First-principles data

PBEsol run on GdCoB2 (Cc) finished: avg. NN distance (B) = 1.675 Å